Simulation summary

Formula	Symmetry	Case	Method	Result	expt.
PdCs₂Br₃Cl	Cmc2₁, No. 36	-	r²SCAN+rVV10	ΔH_f -1.47 eV per atom	-
AuGa3	P4/nmm	-	r²SCAN	ΔH_f -0.11 eV per atom	-
CaRbSb	P4/nmm, No. 129	start: HSE06	GW (G0W0@HSE06)	calculated band-gap energy 2.82 eV	-
SnAuGd	P6₃mc, No. 186	-	r²SCAN	D_calc 10.94 g/cm³; formation energy with respect to competing phases 32 meV/atom; E_coh 4.45 eV per atom; DOS(E_F) 0.12 per eV per atom	-
Ti₂CsOTe₂	P4/mmm, No. 123	double counting: fixed, kelvin: 600	PBEsol+DMFT at 600 K with no U on the anions and a fixed double counting	magnetic-ion contribution to the states at the poorer edge of the DMFT gap (0 if there is no gap or a wide band sets it) 0.0 %	-
InGd₂Ge₂	P4/mbm, No. 127	-	r²SCAN	ΔH_f -0.78 eV per atom	-
silver(III) oxide	Fdd2, No. 43	-	PBE	D_calc 6.61 g/cm³; formation energy with respect to competing phases 106 meV/atom; E_coh 2.86 eV per atom	density = 7.084 g/cm³
TiMgN₂	R3̄m, No. 166	-	r²SCAN	average volume per atom 9.8 Å^3/atom	-